First-principles data

Compound  Case  Method  Remark  Core-level Si 2p binding-energy shift (relative to the mean line inside the 4H-SiC without the defect) [eV]
SiO₂ on the polar planes of SiC (4H polytype)  Si atom (bonded to 4 C at 1.91 to 2.01 Å; 2.8 Å from the defect's centre; 1.1 Å into the 4H-SiC from the interface at the C face (000-1) of 4H-SiC) at an O vacancy (charge 0; 0.7 Å into the amorphous SiO2 from the interface at the C face (000-1) of 4H-SiC) in a stack  HSE06 ΔSCF  atoms' shifts narrowly missed their lab check; one small model of the interface; the frozen core made Si's shifts 12% too large in test molecules  0.73